r2SCAN run on Zr3Ni12In in P4/mmm, no. 123 finished: minimum zirconium–nickel bond distance d_min = 2.59 Å, minimum nickel–indium bond distance d_min = 2.62 Å, shortest Ni–Ni distance = 2.62 Å
r2SCAN run on La6CoGe2S14 in P3, no. 143 finished: volume = 24 Å3/atom
HSE06 run on KRhO3 in R-3, no. 148 finished: computed bandgap = 1.6 eV
r2SCAN+rVV10 run on Ba2YSe3 in P-3m1, no. 164 finished: Ba 5d partial density of states at the Fermi level per eV per Ba atom = 0.30, Y 4d partial density of states at the Fermi level per eV per Y atom = 0.83, Se 4p partial density of states at the Fermi level per eV per Se atom = 0.037